First-principles data

We ran r2SCAN on YAgGa5 in P4/mmm and found that its reflectivity for light of wavelength 450 nm is 68 %, its reflectivity for light of wavelength 550 nm is 69 %, its reflectivity for light of wavelength 633 nm is 68 % and its reflectivity for light of wavelength 650 nm is 68 %. We ran r2SCAN on YHf4Ru5 in P4/mmm and found that its reflectivity for light of wavelength 450 nm is 43 %, its reflectivity for light of wavelength 550 nm is 50 %, its reflectivity for light of wavelength 633 nm is 55 % and its reflectivity for light of wavelength 650 nm is 55 %. We ran r2SCAN on Au8Zn2Sn in C2/m and found that its reflectivity for light of wavelength 450 nm is 67 %, its reflectivity for light of wavelength 550 nm is 72 %, its reflectivity for light of wavelength 633 nm is 75 % and its reflectivity for light of wavelength 650 nm is 76 %. When MnPt6Zn in P4/mmm is calculated with r2SCAN, the reflectivity for light of wavelength 450 nm is 68 %, the reflectivity for light of wavelength 550 nm is 58 %, the reflectivity for light of wavelength 633 nm is 60 % and the reflectivity for light of wavelength 650 nm is 61 %. When BaPt2P2 in I4/mmm is calculated with r2SCAN, the reflectivity for light of wavelength 450 nm is 42 %, the reflectivity for light of wavelength 550 nm is 50 %, the reflectivity for light of wavelength 633 nm is 52 % and the reflectivity for light of wavelength 650 nm is 51 %. We ran r2SCAN+rVV10 on La4OsPtBr2 in P2/m and found that its reflectivity for light of wavelength 450 nm is 36 %, its reflectivity for light of wavelength 550 nm is 29 %, its reflectivity for light of wavelength 633 nm is 33 % and its reflectivity for light of wavelength 650 nm is 34 %. We ran r2SCAN on Pt3Ge in C2/m and found that its reflectivity for light of wavelength 450 nm is 57 %, its reflectivity for light of wavelength 550 nm is 57 %, its reflectivity for light of wavelength 633 nm is 58 % and its reflectivity for light of wavelength 650 nm is 58 %. We ran r2SCAN on Ag2Au7Ga2 in Immm and found that its reflectivity for light of wavelength 450 nm is 62 %, its reflectivity for light of wavelength 550 nm is 75 %, its reflectivity for light of wavelength 633 nm is 80 % and its reflectivity for light of wavelength 650 nm is 80 %. We ran r2SCAN on CoPtZn2 in Fm-3m and found that its reflectivity for light of wavelength 450 nm is 59 %, its reflectivity for light of wavelength 550 nm is 63 %, its reflectivity for light of wavelength 633 nm is 70 % and its reflectivity for light of wavelength 650 nm is 70 %. When ScInSn in P21/c is calculated with r2SCAN, the reflectivity for light of wavelength 450 nm is 62 %, the reflectivity for light of wavelength 550 nm is 63 %, the reflectivity for light of wavelength 633 nm is 63 % and the reflectivity for light of wavelength 650 nm is 63 %. When Ta6CoAl2 in P-62m is calculated with r2SCAN, the reflectivity for light of wavelength 450 nm is 52 %, the reflectivity for light of wavelength 550 nm is 54 %, the reflectivity for light of wavelength 633 nm is 54 % and the reflectivity for light of wavelength 650 nm is 54 %. When Sr2AgGa3Al4 in P-4m2 is calculated with r2SCAN, the reflectivity for light of wavelength 450 nm is 59 %, the reflectivity for light of wavelength 550 nm is 57 %, the reflectivity for light of wavelength 633 nm is 54 % and the reflectivity for light of wavelength 650 nm is 52 %. We ran r2SCAN on Ti2Ir3Ga2 in R-3m and found that its reflectivity for light of wavelength 450 nm is 48 %, its reflectivity for light of wavelength 550 nm is 46 %, its reflectivity for light of wavelength 633 nm is 47 % and its reflectivity for light of wavelength 650 nm is 47 %. When Ag6AuSn in P-6m2 is calculated with r2SCAN, the reflectivity for light of wavelength 450 nm is 70 %, the reflectivity for light of wavelength 550 nm is 78 %, the reflectivity for light of wavelength 633 nm is 79 % and the reflectivity for light of wavelength 650 nm is 80 %. We ran r2SCAN on CaAuGa2 in Cmcm and found that its reflectivity for light of wavelength 450 nm is 58 %, its reflectivity for light of wavelength 550 nm is 55 %, its reflectivity for light of wavelength 633 nm is 55 % and its reflectivity for light of wavelength 650 nm is 55 %. When Zr2Si in P-62m is calculated with r2SCAN, the reflectivity for light of wavelength 450 nm is 38 %, the reflectivity for light of wavelength 550 nm is 53 %, the reflectivity for light of wavelength 633 nm is 63 % and the reflectivity for light of wavelength 650 nm is 62 %. We ran r2SCAN on ScRu2Ge2 in I4/mmm and found that its reflectivity for light of wavelength 450 nm is 43 %, its reflectivity for light of wavelength 550 nm is 43 %, its reflectivity for light of wavelength 633 nm is 47 % and its reflectivity for light of wavelength 650 nm is 47 %. We ran r2SCAN on Heusler Ni2ZrIn in Fm-3m and found that its reflectivity for light of wavelength 450 nm is 44 %, its reflectivity for light of wavelength 550 nm is 40 %, its reflectivity for light of wavelength 633 nm is 48 % and its reflectivity for light of wavelength 650 nm is 50 %. We ran r2SCAN on La10Ge4N3 in I4/mmm and found that its reflectivity for light of wavelength 450 nm is 43 %, its reflectivity for light of wavelength 550 nm is 47 %, its reflectivity for light of wavelength 633 nm is 44 % and its reflectivity for light of wavelength 650 nm is 44 %. We ran r2SCAN+rVV10 on AgSnSb2Te4 in P2/m and found that its reflectivity for light of wavelength 450 nm is 78 %, its reflectivity for light of wavelength 550 nm is 75 %, its reflectivity for light of wavelength 633 nm is 73 % and its reflectivity for light of wavelength 650 nm is 72 %. We ran r2SCAN on YMg2In in F-43m and found that its reflectivity for light of wavelength 450 nm is 64 %, its reflectivity for light of wavelength 550 nm is 61 %, its reflectivity for light of wavelength 633 nm is 57 % and its reflectivity for light of wavelength 650 nm is 56 %. When Sc3PtC in Pm-3m is calculated with r2SCAN, the reflectivity for light of wavelength 450 nm is 42 %, the reflectivity for light of wavelength 550 nm is 43 %, the reflectivity for light of wavelength 633 nm is 45 % and the reflectivity for light of wavelength 650 nm is 46 %. We ran r2SCAN on ScMgAgAu in F-43m and found that its reflectivity for light of wavelength 450 nm is 43 %, its reflectivity for light of wavelength 550 nm is 52 %, its reflectivity for light of wavelength 633 nm is 55 % and its reflectivity for light of wavelength 650 nm is 58 %. When Mg3ZrIn4 in I4/mmm is calculated with r2SCAN, the reflectivity for light of wavelength 450 nm is 66 %, the reflectivity for light of wavelength 550 nm is 65 %, the reflectivity for light of wavelength 633 nm is 62 % and the reflectivity for light of wavelength 650 nm is 61 %. We ran r2SCAN on Ti3C2 MXene in P6_3/mmc and found that its reflectivity for light of wavelength 450 nm is 43 %, its reflectivity for light of wavelength 550 nm is 46 %, its reflectivity for light of wavelength 633 nm is 52 % and its reflectivity for light of wavelength 650 nm is 53 %. We ran r2SCAN on SrPd4SnAs2 in P4/mmm and found that its reflectivity for light of wavelength 450 nm is 39 %, its reflectivity for light of wavelength 550 nm is 50 %, its reflectivity for light of wavelength 633 nm is 59 % and its reflectivity for light of wavelength 650 nm is 58 %. We ran r2SCAN on Fe2Si in P-62m and found that its reflectivity for light of wavelength 450 nm is 53 %, its reflectivity for light of wavelength 550 nm is 58 %, its reflectivity for light of wavelength 633 nm is 62 % and its reflectivity for light of wavelength 650 nm is 62 %. We ran r2SCAN on Zr3IrCu2Al3 in P-62m and found that its reflectivity for light of wavelength 450 nm is 46 %, its reflectivity for light of wavelength 550 nm is 50 %, its reflectivity for light of wavelength 633 nm is 54 % and its reflectivity for light of wavelength 650 nm is 54 %. When quaternary Heusler MnFeCoGa in F-43m is calculated with r2SCAN, the reflectivity for light of wavelength 450 nm is 48 %, the reflectivity for light of wavelength 550 nm is 58 %, the reflectivity for light of wavelength 633 nm is 54 % and the reflectivity for light of wavelength 650 nm is 54 %. We ran r2SCAN on Ba2CuIO6 in I4/mmm and found that its reflectivity for light of wavelength 450 nm is 8 %, its reflectivity for light of wavelength 550 nm is 20 %, its reflectivity for light of wavelength 633 nm is 22 % and its reflectivity for light of wavelength 650 nm is 23 %. We ran r2SCAN on Ca3Ag8Ga3 in Immm and found that its reflectivity for light of wavelength 450 nm is 73 %, its reflectivity for light of wavelength 550 nm is 74 %, its reflectivity for light of wavelength 633 nm is 77 % and its reflectivity for light of wavelength 650 nm is 78 %. When Zr2CoAu in P4/mmm is calculated with r2SCAN, the reflectivity for light of wavelength 450 nm is 40 %, the reflectivity for light of wavelength 550 nm is 45 %, the reflectivity for light of wavelength 633 nm is 49 % and the reflectivity for light of wavelength 650 nm is 50 %.